Computed values

ZnMnTe2 (R3m) by r²SCAN+rVV10 shifted to the HSE06 gap => index of refraction at 589 nm for light polarized perpendicular to the c-axis 2.95, index of refraction for c-polarized light (589 nm) 2.92